Computed values

| crystal | theory | remark | result |
|---|---|---|---|
| substrate-free 1L 2H-WS₂ with one Cs adatom | r²SCAN+rVV10 | depends on the cell's size; not checked against measurements | uncharged-defect formation energy (μ_Cs from bulk bcc Cs) -1.11 eV |
| substrate-free 1L 2H-MoS₂ with one I adatom | r²SCAN+rVV10 | not checked against measurements | formation energy for q = 0 with μ_I = E(bulk I) 0.88 eV |
| V_W–Vac_Se defect complex in free-standing monolayer 2H-WSe₂ | HSE06 hybrid DFT | a hybrid suits the metal reservoir poorly; not checked against measurements | formation energy when neutral (from bcc V, bcc W and solid Se) 2.61 eV |